At the r²SCAN+rVV10 level, the reaction O-AlMeCl* + H2 → O-AlHCl* + CH4 (co-reactant's ligand exchange; following O-H* + AlMe2Cl → O-AlMeCl* + CH4; the grafted Al is bonded to one O and one OH of the surface) on (101) face of α-cristobalite (SiO2) bearing 4.9 single silanols (≡Si–OH) per square nanometre (1.63 nm² supercell) (remark: this method missed its lab check on barriers) shows an activation barrier (from the adsorbed state) of 1.81 eV, a transition-state energy (relative to the separated reactants) of 1.74 eV, a reverse barrier (from the adsorbed products) of 2.07 eV and an overall barrier (largest rise from any state to a later one, desorption included) of 1.81 eV.
At the ωB97M-V/SMD//B3LYP-D4 with no outer waters level, the complexation reaction [Ga(H2O)6]³⁺ + C8H4O4²⁻ = [Ga(C8H4O4)(H2O)4]⁺ + 2 H2O in water (ligand, in any protonation state: phthalate) (remark: this method missed its lab check; the method's mean absolute error on like measurements is 9.3 log units) shows a log10 of the binding constant at 25 °C of 21.1 and a standard Gibbs energy of reaction at 25 °C of -120.5 kJ/mol.
At the DD-RSH-CAM level, substitutional palladium on the arsenic site in alpha-As2Te3 (C2/m) (Wyckoff letter i, multiplicity 4, bonded to 6 Te, mean bond length 2.87 Å) (remark: this charge state isn't settled) shows a distance from the Pd atom to its nearest neighbour, Te (charge +1) of 2.61 Å, a displacement of the Pd atom from the lattice site (charge +1) of 0.16 Å, a distance from the Pd atom to its nearest neighbour, Te (charge -1) of 2.59 Å and a displacement of the Pd atom from the lattice site (charge -1) of 0.10 Å.
According to GGA-PBEsol, Er-doped tetragonal (P42/nmc) ZrO2 with Er on 6.25% of cation sites and compensating vacancies on 1.56% of O sites (polar-phase (111) in-plane lattice, ε∥ = +2%, this phase in its lowest-energy epitaxial orientation, single quasirandom Zr30Er2O63 supercell) (remark: the same calculation in r2SCAN+rVV10 missed its lab check; the tetragonal cell is distorted, and is tetragonal only on average) has an energy relative to the polar Pca21 film of -9.6 meV per formula unit.
According to DFT-LDA, P21/c HfO2 with 3.12% of the cations replaced by Al and 3.12% by V (stress-free, Hf30AlVO64 SQS supercell, one configuration) (remark: not checked against measurements) has an energy relative to the polar Pca21 phase of -53.7 meV per formula unit.
According to HSE06 hybrid DFT, substitutional tantalum on the hafnium site adjacent to substitutional lanthanum on the hafnium site in polar orthorhombic HfO2 (Pca2_1) (charge +1, spin 1/2, about C1 symmetry, nucleus: Hf with 7 O at 2.03 to 2.28 Å, 4.0 Å from the atom with the most spin) (remark: a lower, rearranged state exists; the electron may be partly the host's own; the isotropic part lacks core polarization) has a principal ¹⁷⁷Hf hyperfine value (smallest in size) of 8.54 MHz, a principal ¹⁷⁷Hf hyperfine value (middle in size) of 8.77 MHz and a principal ¹⁷⁷Hf hyperfine value (largest in size) of 23.6 MHz.
According to PBEsol ΔSCF on r²SCAN geometries, Ca on Ga's site next to interstitial Ga in wurtzite GaN (P63mc) (charge +2, atom: N with 3 Ga at 1.87 to 1.96 Å and 1 Ca at 2.09 Å, 2.1 Å from the defect) (remark: such values missed their lab check) has a core-level N 1s binding-energy shift (relative to the perfect crystal) of -0.18 eV.
At the r²SCAN with half a core hole level, an O atom (neighbours Ga at 1.84 Å (which has 4 O), Ga at 1.90 Å (5 O), In at 2.39 Å (5 O)) in amorphous indium gallium zinc oxide with an atomic ratio of In:Ga:Zn = 1:2:1 (defect-free quenched configuration #6, spectral broadening 1 eV, measured ZnO peak used as the energy calibration standard) (remark: such values missed their lab check; a learned potential made the glass) shows an onset of the O K-edge absorption (where the cross-section reaches 0.25 Mb) of 531.65 eV, a centroid of the O K-edge absorption (over 528 to 548 eV) of 538.62 eV, a peak energy of the O K-edge absorption (1st of 2 peaks) of 535.6 eV and a peak energy of the O K-edge absorption (2nd of 2 peaks) of 543.3 eV.